Rh₅IrSi₄ (C2/m); GGA-PBEsol; DOS within ~0.4 eV of E_F 0.249 states/eV per atom; Voigt–Reuss–Hill shear modulus 100.8 GPa; Young's modulus E in the Hill approximation 264.6 GPa; ω_max(Γ) of the simulation cell 441.5 cm^-1; mixing energy relative to Ir₃Si₂ and Rh₃Si₂ in the P3̄m1 structure 5.268 meV/atom; VRH Poisson's ratio 0.313
WCoN₂ (P6₃mc); r2SCAN meta-GGA (remark: not the ground state; without LO-TO splitting); maximum zone-center phonon frequency (no LO-TO splitting) 839 cm^-1